Calculated properties

When Fe incorporated on the Y sublattice (Fe_Y) in rhombohedral YOF (R-3m, No. 166) (with the pure elements as reservoirs) is calculated with HSE06 (remark: a hybrid suits this metal reservoir poorly; not checked against measurements), the ΔEf(q = -1) with the Fermi energy at the VBM is 9.72 eV and the ΔEf(q = -2) with the Fermi energy at the VBM is 15.64 eV.

We ran LAK on r2SCAN geometries on an O atom (bonded to 3 In at 2.07 to 2.08 Å) in amorphous mixed oxide of indium, gallium and zinc in the atomic proportions 5:1:6 (defect-free, quenched sample 5) (remark: such values missed their lab check; a learned potential made the glass) and found that its ¹⁷O quadrupolar coupling constant C_Q is 4.24 MHz.

When Al substituting for Ru at the Σ7 (321)[-111] symmetric tilt grain boundary in CsCl-type RuAl (1.0 solute atoms per nm²) is calculated with RPBE (remark: not checked against measurements), the E_seg at the most stable site vs. the same site type in bulk RuAl (negative if bound) is -0.45 eV.

When magnesium interfacial diffusion at the coincidence-lattice interface of Rh(111) against Al-terminated Al2O3(0001) in its α phase (matched at 3:1 surface cells, rotated by 30°, Al2O3 strained by -2.2% and -2.2%) is calculated with PBEsol (remark: the same calculation in r2SCAN missed its lab check; an idealized interface; the cell's two interfaces act on each other across the thin layer), the activation energy for migration of the Mg–vacancy pair on Rh sites along [-101] is 1.90 eV, the activation energy for migration of the Mg–vacancy pair on Rh sites along [1-21] is 1.90 eV, the Em(Mg_i) along [-101], interstitial or interstitialcy is 1.33 eV and the Em(Mg_i) along [1-21], interstitial or interstitialcy is 1.33 eV.

We ran LAK on r2SCAN geometries on hydrogen-doped c-SrTiO3 (Pm-3m) (H on 4.17% of O sites, 2.1×10²¹ H atoms per cm³) (periodic array of neutral dopants, at the undoped r2SCAN lattice, no spin-orbit coupling) (remark: not checked against measurements) and found that its Fermi level position above the CBM (pristine host, same electron density, compensating jellium) is 0.221 eV.

When N on O's site with added H near the interface of amorphous Al2O3 on bixbyite In2O3(001) (2.5 Å into the bixbyite In2O3 from interface 1) is calculated with r2SCAN (remark: one site in one model; includes a wider rearrangement of the stack; an unsure charge correction; the passivant doesn't stay bonded at the defect; its depth differs with its charge; not checked against measurements), the binding energy (positive if bound) relative to interstitial H 7.3 Å into the bixbyite In2O3 (Fermi level at mid-gap of bixbyite In2O3) is 0.31 eV.

We ran HSE06 on P incorporated on the Si sublattice paired with Ti incorporated on the Hf sublattice (P_Si–Ti_Hf) in Hf1 O4 Si1 (I41/amd, No. 141) (charge -3, spin 1, about C1 symmetry) and found that its net spin magnetization summed over all Hf sites is 0.02 electrons, its net spin magnetization summed over all O sites is 0.23 electrons, its net spin magnetization summed over all P sites is 0.01 electrons, its net spin magnetization summed over all Si sites is 0.02 electrons and its net spin magnetization summed over all Ti sites is 1.72 electrons.

We ran RPBE//rev-vdW-DF2 on CH3CH(CH3)OH* dissociating to CH3CH(CH2)OH* + H* on Ru(0001) at 3.1 Me-amd/nm² (1.59 nm² cell, Me-amd: N,N'-dimethylacetamidinate) (remark: the barrier may be too high, as the path starts above the reactants' lowest state; it binds differently on the clean surface; the clean surface's cell may differ in width) and found that its TS energy shift, covered minus clean surface, gas-referenced is 1.98 eV.

We ran r2SCAN with semicore states on an O atom (bonded to 4 Zn at 1.93 to 2.10 Å) in amorphous oxide of In and Zn in the atomic ratio 1:5 (defect-free, quenched sample 6) (remark: such values missed their lab check; a learned potential made the glass) and found that its ¹⁷O quadrupolar coupling constant C_Q is -2.51 MHz.

When an O atom (neighbours Zn at 1.94 Å (which has 5 O), Ga at 1.96 Å (3 O), Zn at 2.02 Å (4 O), Zn at 2.13 Å (4 O); 2.02 Å from the defect) at an O vacancy holding one H (charge -1; as H on metal; the missing O was bonded to 1 Ga and 2 Zn; nearest metals Zn at 1.3 Å, Zn at 2.0 Å, Ga at 2.7 Å, Ga at 3.2 Å and Ga at 3.4 Å) in amorphous oxide of Ga and Zn in the atomic ratio 1:2 is calculated with HSE06 on r2SCAN geometries (remark: such values missed their lab check; a learned potential made the glass; metals trap two of the electrons, and in HSE06 such forms are almost never as stable as charge +1), the ¹⁷O quadrupolar coupling constant C_Q is 1.58 MHz and the asymmetry parameter of the nuclear quadrupole interaction is 0.28.

We ran r2SCAN+rVV10 on the band of the bend of OH bonded to Hf and Si (the lower in wavenumber of 2 such; one mode per cell) at the reacting site after the step Ta-O-H* + HfCl4 → Ta-O-HfCl3* + HCl (earlier: TaCl5 binds at O-H and loses Cl as HCl, then H2O replaces the grafted group's Cl with OH, releasing HCl (four times)) on hydroxylated (101) face of α-cristobalite SiO2 with 4.9 OH nm⁻² present as single silanols (1.6 nm² cell) (remark: such values missed their lab check in r2SCAN+rVV10; the product may have lower forms; less sure, as it couples to atoms that were held) and found that its harmonic vibrational frequency is 552 cm-1 and its harmonic frequency with H replaced by D is 429 cm-1.

When a C atom (bonded to 3 H and C; one of 3 alike) of intact adsorbed dicobalt hexacarbonyl tert-butylacetylene on bare, unpassivated (-111) surface of the monoclinic polymorph of HfO2 (coverage 0.76 per nm²) is calculated with PBEsol ΔSCF on r2SCAN+rVV10 geometries (remark: its lab check passed, but had no case like this; at best metastable, as a reacted form is lower), the BE(C 1s) relative to E_vac of the surface prior to adsorption (single-line experimental calibration) is 289.47 eV.

We ran r2SCAN on the Σ9 (552)/(-1-12)[1-10] asymmetric tilt grain boundary in bcc Ta (remark: not checked against measurements; may depend on the cell's size) and found that its work of separation is 4.42 J m⁻².

When the HF-assisted H2O2 oxidation of the Si-Si bond of the Si model cluster SiH2(OH)-SiH3 in aqueous solution (3 further explicit waters, etchant at 1 mol/L, its parts already together, multistep oxidation) is calculated with r2SCAN-D4/SMD//B3LYP-D4 (remark: this method missed its lab check), the reactant-complex free energy at 25 °C, referenced to the free reactants is 12.0 kJ/mol, the Gibbs activation energy ΔG‡ of TS1 measured from the separate reactants (5 H transfers with formation of the Si-O bond, 25 °C) is 53.4 kJ/mol, the G_rel of the intermediate (adduct, 25 °C, separated reactants as reference) is 40.3 kJ/mol, the relative Gibbs energy of TS2 at 25 °C (forming Si–O, breaking Si–Si and O–O, 2 H transfers, separated reactants = 0) is 50.9 kJ/mol and the ΔG(separated reactants → product complex) at 25 °C is -513.5 kJ/mol.

We ran rev-vdW-DF2//r2SCAN+rVV10 on the removal of one surface atom as NbI3(g) on I adsorbed on clean Nb(110), coverage 4.3 nm⁻² (0.92 nm² cell) (remark: not checked against measurements; an upper bound) and found that its energy required for removal at the least strongly held site found, any ligands being taken from the surface is 9.82 eV.

We ran r2SCAN+rVV10 on XeF2 on fluorinated TiO2(101) (anatase) carrying 5.2 terminal F and 5.2 bridging F per square nanometre (coverage 0.86 per nm², intact) and found that its deformation energy of the substrate is 0.05 eV, its energy cost of distorting the adsorbate from its free geometry to its adsorbed geometry is 0.01 eV, its interaction energy of the strained adsorbate and surface in the distortion/interaction analysis is -0.42 eV, its non-local dispersion part of the adsorption energy is -0.19 eV, its zero-point energy change upon adsorption (ΔZPE) is 0.01 eV and its highest harmonic ν̃ of the adsorbate is 547 cm-1.

When WCl5 adsorbate on a clean TiSi2(001) substrate (C54 phase) (coverage 0.64 per nm², intact) is calculated with optB88-vdW (remark: the thin slab distorts; the surface is metastable, as it has a lower form; at best metastable, as a reacted form is lower in r2SCAN+rVV10), the shortest bond length between an Cl atom of the adsorbate and an Ti atom of the surface is 2.36 Å.

We ran rev-vdW-DF2 on r2SCAN+rVV10 geometries on the reaction Zn-O + CH3OH → Zn-OCH3 + H-O of one molecule with one Zn-O bond in a-InGaZnO4 (at one 1.99 Å bond picked for a low product, with the attacked Zn bonded to 5 O, and the leaving O to 1 Ga, 2 Zn and 1 In at angles of 88°, 104° and 137° to the bond) (remark: the same calculation in r2SCAN+rVV10 missed its lab check on reaction energies; a learned potential made the glass; other bonds change too; the search is unsure in glasses with a metal; the molecule splits at another bond first; the attacked bond doesn't fully break) and found that its energy of the product minus that of the free molecule plus the empty glass is 0.46 eV.

In experiments on ZnO (P63mc), the defect level above the valence band is 0.2 eV (for Ag, acceptor, photoluminescence). We ran HSE06 on Ag incorporated on the Zn sublattice (Ag_Zn) in wurtzite ZnO (P63mc, No. 186) (in its lowest form at each charge) (remark: not checked against measurements) and found that its ε(1-/0) − Ev is 1.16 eV, its pressure coefficient of the energy separation from the VBM up to the (0/-1) level is 3 meV/GPa and its pressure coefficient of the (0/-1) transition level relative to the conduction band, as depth below the CBM is 13 meV/GPa.

When an O atom (bonded to 2 Ga and 1 Zn; 3.07 Å from the defect) at an O vacancy with one H 2.1 Å away (charge -1; as H on metal; the missing O was bonded to 2 In and 1 Ga; the metals nearest to the vacant site are Ga at 1.5 Å, In at 1.7 Å, In at 2.3 Å, Ga at 3.8 Å and In at 3.9 Å) in amorphous mixed oxide of indium, gallium and zinc in the atomic proportions 2:1:1 is calculated with HSE06 on r2SCAN geometries (remark: such values missed their lab check; a learned potential made the glass; metals trap two of the electrons, and in HSE06 such forms are almost never as stable as charge +1; the sign means little, as η is near 1), the ¹⁷O quadrupolar coupling constant C_Q is -4.97 MHz.

When an ordered monolayer of the thiol C10H5F17S (R-SH → RS* + ½ H2, R = 1H,1H,2H,2H-perfluorodecyl) on unmodified platinum (111) (2.5 molecules per nm², 1 per cell) is calculated with r2SCAN+rVV10 on rev-vdW-DF2 geometries (remark: not checked against measurements), the SAM formation energy per molecule vs the unfunctionalized surface and gas-phase precursor (negative if exothermic) is -2.72 eV and the surface work function prior to functionalisation is 5.84 eV.

When Mg on Al's site next to Mg on Al's site in wurtzite AlN (P63mc) (charge 0, spin 1, about Cs symmetry, nucleus: Mg with 4 N at 1.99 to 2.19 Å, part of the defect, 2.19 Å from the atom with the most spin) is calculated with DD-PBE0 on HSE06 geometries (remark: the isotropic part lacks core polarization), the A_iso(²⁵Mg) is 3.80 MHz and the axial component b of the ²⁵Mg hyperfine tensor (A∥ = A_iso + 2b) is -0.95 MHz.

We ran LC-ωPBE-D3(BJ)/SMD//B3LYP-D4 on acid-promoted Si-C bond cleavage of SiF3-C2H5 by H3O⁺ in aqueous solution, a cluster model for as-deposited and plasma-treated low-k dielectrics (3 further explicit waters, etchant at 1 mol/L, associative path) (remark: this method missed its lab check; the change with temperature is unreliable; probably too high, as the hydronium must stay beside the bond) and found that its log10(k_Eyring/s⁻¹) per bond at 80 °C with 1 mol/L etchant is -15.5 and its log10(k_Eyring/s⁻¹) per bond at 160 °C with 1 mol/L etchant is -12.3.

We ran HSE06 on an O vacancy with added F near the interface of amorphous ZrO2 on amorphous Al2O3 (0.1 Å into the amorphous Al2O3 from interface 1) (remark: one site in one model; the defect moves or rebonds away from this site; includes a wider rearrangement of the stack; not checked against measurements) and found that its detachment energy of fluorine as a free atom, with the charge state staying at +1 is 5.59 eV.

We ran r2SCAN+rVV10 on La-doped polar orthorhombic HfO2 (Pca2₁) with La on 6.25% of cation sites and charge-compensating vacancies on 1.56% of O sites ((111) film at +3% biaxial strain, one quasi-random Hf30La2O63 cell, single domain, axis 1 the long one and 3 along the polarization as counted from fluorite) and found that its clamped-ion piezoelectric constant e33 is 0.52 C/m2, its internal-strain contribution to the piezoelectric constant e33 is -2.96 C/m2 and its C33 at fixed internal atomic coordinates is 415 GPa.

We ran harmonic transition-state theory on optB88-vdW//rev-vdW-DF2 on *N2O → *N2 + *O on CH2CHCH2*-precovered Rh(111), 3.0 CH2CHCH2* nm⁻² (1.01 nm² cell) (remark: the same calculation in rev-vdW-DF2 missed its lab check on clean surfaces' barriers; no saddle was found on the path) and found that its log10 kb (s⁻¹ per site, unit coverages) at 300 °C is -7.7 and its log10 of the reactive sticking coefficient at 300 °C, neglecting site blocking by the layer is 0.0.

When the reaction Si2H6* → 2 SiH3* on Si-terminated tetragonal MoSi2(112) precovered with 1.8 C6H6 per nm² (1.65 nm² cell) is calculated with harmonic transition-state theory on RPBE//rev-vdW-DF2, the log10 of the reactive sticking coefficient at 300 °C, neglecting site blocking by the layer is -17.0.

When stepped Ir(211) with one top-plane Ir atom replaced by Nb is calculated with rev-vdW-DF2 (remark: this method missed its lab check on pure metals), the E_sub (Nb replacing Ir, solid Nb and Ir as references) is -1.76 eV and the seg. energy (ref. like site at depth 4.6 Å, negative favors this site) is 0.09 eV.

When a freestanding (210)-oriented antipolar Pbca Hf0.5Zr0.5O2 thin film with a thickness of 8 cation layers (indexed on a 10.0 × 5.2 × 5.1 Å cell, Hf and Zr in alternate planes, with 6 H2O taken up on each face per 73 Å² cell) is calculated with r2SCAN+rVV10 (remark: not checked against measurements; sensitive to the arrangement of H), the mean bond length in cation plane 1 from the higher-E_vac surface is 2.140 Å, the mean bond length in cation plane 2 from the higher-E_vac surface is 2.138 Å, the mean bond length in cation plane 3 from the higher-E_vac surface is 2.142 Å, the mean bond length in cation plane 4 from the higher-E_vac surface is 2.141 Å, the mean bond length in cation plane 5 from the higher-E_vac surface is 2.142 Å and the mean bond length in cation plane 6 from the higher-E_vac surface is 2.141 Å.

When a single Mo adatom at an A step (with a square microfacet) of Ti(0001) is calculated with PBEsol (remark: the same calculation in r2SCAN+rVV10 missed its lab check on barriers; the adatom is metastable, as it's lower once it enters or rearranges the surface; it may sink or react before it hops), the diffusion barrier for hopping along the lower step edge is 0.445 eV, the step-edge crossing barrier for a downward hop, referenced to the adatom at the upper edge is 1.758 eV and the Ea for step descent by exchange (initial state at the upper step edge) is 0.093 eV.

We ran RPBE + transition-state theory with a kT/h prefactor on Si dangling bond with two Si and one O back bonds near the Si(001)/Al2O3 interface (0.6 Å into the Si from interface 2, the lower (001) face of Si against Al2O3, total charge 0, reaction: Si-H + HF → Si-F + H2) (remark: one path at one site in one model; r2SCAN's zero-point terms may not suit the hybrids; not checked against measurements) and found that its log10 of the forward rate constant (s⁻¹) from the ZPE-corrected barrier at 125 °C is 7.3, its log10 of the forward rate constant (s⁻¹) from the ZPE-corrected barrier at 400 °C is 9.8, its base-10 logarithm of the reverse rate constant (s⁻¹) including zero-point energy at 125 °C is -8.0 and its base-10 logarithm of the reverse rate constant (s⁻¹) including zero-point energy at 400 °C is 0.8.

When PH surface species on a Ni2Al3(10-11) slab with aluminum termination is calculated with r2SCAN+rVV10//rev-vdW-DF2 (remark: the same calculation in rev-vdW-DF2 missed its lab check), the E_f (vs. PH3(g), H2(g)) is -1.56 eV.